DFT results

GGA-PBEsol gives monoclinic InFeTa2O8 (#8) a maximum spin magnetic moment on a single atom of 3.988 μB, an optical transition energy (median) of 6.184 eV and a mixing energy relative to InTaO4 and FeTaO4 in the C2/m structure of 14.19 meV/atom.